Calculated properties

Within DFT-HSE06, the (101) surface of Zn2SnGeN4 (space group I-4) (ending in half a plane of Zn over N and Zn, from the bulk band edges) is found to have an ionization energy of 6.46 eV.

The (20-1) surface of Cs2GeSe3 (space group C2/m) (ending in Cs over Se, from the bulk band edges) was studied in r2SCAN+rVV10, where its ionization energy equals 4.35 eV.

Within DFT-r2SCAN, the (001) facet of La2O2S3Sn (space group #62) (outermost layer half a layer of La4S6, subsurface Sn, from the bulk band edges) is found to have an ionization energy of 4.98 eV.

Within DFT-r2SCAN, the (101) surface of Cu2BeSiSe4 (space group I-42m) (ending in half a plane of Be over Se, from the bulk band edges) is found to have an ionization energy of 5.28 eV.